Formula, System, Functional, Remark, Result
amorphous ternary oxide containing gallium and zinc in a mole ratio of 5 to 1, "O atom (bonded to 3 Ga; 2.94 Å from the defect) at interstitial H (charge -1; as a hydroxyl; nearest metals Ga at 2.4 Å, Ga at 2.4 Å, Zn at 2.9 Å, Ga at 2.9 Å and Ga at 3.3 Å)", LAK on r2SCAN geometries, "such values missed their lab check; a learned potential made the glass; metals trap two of the electrons, and in HSE06 such forms are almost never as stable as charge +1", ¹⁷O quadrupole coupling C_Q (eQV_zz/h) 6.04 MHz
amorphous InGaZnO4 of low density (5.24 g/cm³), "O atom (bonded to 2 In and 1 Ga; 2.93 Å from the defect) at interstitial H (charge +1; as a hydroxyl; nearest metals Zn at 2.5 Å, Zn at 2.5 Å, In at 2.8 Å, In at 2.8 Å and Ga at 2.9 Å)", r2SCAN, "such values missed their lab check; a learned potential made the glass; includes a lasting rearrangement of the glass; the sign means little, as η is near 1", ¹⁷O quadrupole coupling C_Q (eQV_zz/h) 4.51 MHz; ηQ 0.90
amorphous ternary oxide containing gallium and zinc in a mole ratio of 1 to 5, "O atom (bonded to 1 Ga and 3 Zn; 3.40 Å from the defect) at interstitial H (charge +1; as a hydroxyl; nearest metals Zn at 2.4 Å, Zn at 2.4 Å, Zn at 2.6 Å, Zn at 2.8 Å and Zn at 2.8 Å)", r2SCAN, such values missed their lab check; a learned potential made the glass; includes a lasting rearrangement of the glass, ¹⁷O quadrupole coupling C_Q (eQV_zz/h) 1.92 MHz; ηQ 0.74
amorphous In-Ga-Zn oxide (In:Ga:Zn = 1:3:2), "O atom (bonded to 1 In, 1 Ga and 1 Zn; 3.24 Å from the defect) at an O vacancy (charge +2; the missing O was bonded to 1 In and 2 Ga; nearest metals Ga at 2.3 Å, In at 2.3 Å, Ga at 2.8 Å, Ga at 3.2 Å and Ga at 3.2 Å)", HSE06 on r2SCAN geometries, such values missed their lab check; a learned potential made the glass, ¹⁷O quadrupole coupling C_Q (eQV_zz/h) 6.39 MHz
amorphous In-Ga-Zn oxide (In:Ga:Zn = 2:1:2), "O atom (bonded to 2 In and 1 Ga; 2.89 Å from the defect) at interstitial H (charge +1; as a hydroxyl; nearest metals Zn at 2.4 Å, Zn at 2.5 Å, In at 2.8 Å, Ga at 3.0 Å and In at 3.1 Å)", HSE06 on r2SCAN geometries, such values missed their lab check; a learned potential made the glass, ¹⁷O quadrupole coupling C_Q (eQV_zz/h) 5.52 MHz
amorphous ternary oxide containing indium and zinc in a mole ratio of 1 to 3, "O atom (bonded to 1 In and 3 Zn; 3.45 Å from the defect) at interstitial H (charge +1; as a hydroxyl; nearest metals Zn at 2.5 Å, Zn at 2.5 Å, Zn at 2.6 Å, Zn at 2.6 Å and Zn at 2.6 Å)", LAK on r2SCAN geometries, such values missed their lab check; a learned potential made the glass; includes a lasting rearrangement of the glass, ¹⁷O quadrupole coupling C_Q (eQV_zz/h) 1.72 MHz
amorphous oxide with a metal composition of In:Ga:Zn = 1:1:2, "O atom (bonded to 2 In and 1 Ga; 3.51 Å from the defect) at interstitial H (charge +1; as a hydroxyl; nearest metals Ga at 2.4 Å, Zn at 2.5 Å, Ga at 3.2 Å, In at 3.3 Å and In at 3.6 Å)", LAK on r2SCAN geometries, such values missed their lab check; a learned potential made the glass, ¹⁷O quadrupole coupling C_Q (eQV_zz/h) 5.56 MHz
amorphous oxide with a metal composition of In:Ga:Zn = 10:1:1, "O atom (bonded to 4 In; 3.72 Å from the defect) at an O vacancy (charge 0; the missing O was bonded to 3 In; nearest metals In at 1.8 Å, In at 2.3 Å, In at 2.3 Å, In at 3.1 Å and In at 3.6 Å)", HSE06 on r2SCAN geometries, "such values missed their lab check; a learned potential made the glass; it may ionize in a larger cell; the sign means little, as η is near 1", ¹⁷O quadrupole coupling C_Q (eQV_zz/h) -2.54 MHz
Ga₂O₃ in the amorphous phase, "O atom (bonded to 3 Ga; 2.56 Å from the defect) at an O vacancy holding two H (charge +2; as one H on metal and a hydroxyl; the missing O was bonded to 3 Ga; nearest metals Ga at 1.8 Å, Ga at 1.9 Å, Ga at 2.4 Å, Ga at 3.1 Å and Ga at 3.5 Å)", r2SCAN, such values missed their lab check; a learned potential made the glass, ¹⁷O quadrupole coupling C_Q (eQV_zz/h) 6.77 MHz; ηQ 0.37
amorphous oxide with a metal composition of In:Ga:Zn = 1:3:6, "O atom (bonded to 1 Ga and 3 Zn at 1.87 to 2.03 Å), quenched, defect-free, sample ID 4", r2SCAN with semicore states, such values missed their lab check; a learned potential made the glass, ¹⁷O quadrupole coupling C_Q (eQV_zz/h) -1.31 MHz
amorphous oxide with a metal composition of In:Ga:Zn = 1:2:1, "O atom (bonded to 2 In, 1 Ga and 1 Zn at 1.81 to 2.34 Å), quenched, defect-free, sample ID 2", HSE06 on r2SCAN geometries, such values missed their lab check; a learned potential made the glass, ¹⁷O quadrupole coupling C_Q (eQV_zz/h) -3.29 MHz
amorphous oxide with a metal composition of In:Ga:Zn = 2:1:1, "O atom (bonded to 1 In, 1 Ga and 2 Zn; 2.84 Å from the defect) at interstitial H (charge -1; as H on metal; nearest metals Zn at 1.6 Å, In at 2.1 Å, Ga at 2.7 Å, Zn at 2.8 Å and In at 3.2 Å)", LAK on r2SCAN geometries, such values missed their lab check; a learned potential made the glass; usually not the lowest form at this charge, ¹⁷O quadrupole coupling C_Q (eQV_zz/h) 3.01 MHz